Formula  System  Functional  Result
(2×1) Si(100) with one chlorine atom chemisorbed on each atom of the surface dimers  etch step (*Si)2(*SiCl)SiCl + HF(g) → (*Si)2(*SiCl)SiF + HCl(g) (HF replacing Cl), computational cell spanning 1.18 nm² in the surface plane  r2SCAN+rVV10  outward dipole moment of the cell at the TS relative to the unreacted surface 0.10 e Å; charge q on the reacting Si at the TS geometry by Hirshfeld partitioning 0.14 e; charge q on the reacting Cl at the TS geometry by Hirshfeld partitioning -0.03 e; charge q on the reacting F at the TS geometry by Hirshfeld partitioning -0.15 e; charge q on the reacting H at the TS geometry by Hirshfeld partitioning 0.09 e; outward dipole difference per cell, μ_final − μ_initial, between the surfaces after and before the step, with any gaseous product desorbed -0.03 e Å
F/SiO₂(0001) (α-quartz, F coverage 9.7 nm⁻²)  etch step (*O)2SiF2 + CHF3(g) → (*O)SiF3 + *OCHF2 (CHF3 breaking the Si-O back bond), computational cell spanning 1.44 nm² in the surface plane  r2SCAN+rVV10  outward dipole moment of the cell at the TS relative to the unreacted surface 0.51 e Å; outward dipole moment of the cell with the products adsorbed, relative to the unreacted surface -0.04 e Å